Computed values

AlScO3 (R3c) was studied in DFT (PBE), where its harmonic average of the effective mass of holes over crystal directions equals 1.103 m_e.